Be5Te3Se2 [C2] by r2SCAN+rVV10 → volume 20.2 Å³ per atom
MgAl2SnN4 [I-42m] by r²SCAN → volume 12.0 Å³ per atom
rhombohedral AlZnSbSe [R3m] by HSE06+D3 → volume 25.3 Å³ per atom
orthorhombic Pd₄Zr₃Ge₄ [Immm] by r²SCAN → volume 17.0 Å³ per atom